Computed values

migration of F along a Σ3 [1-10](112) symmetric tilt grain boundary in fcc-Al; DFT (PBEsol) (remark: the same calculation in r2SCAN missed its lab check); segregation energy from the Al lattice interior, most stable bulk site as reference (negative = stable segregation) -0.49 eV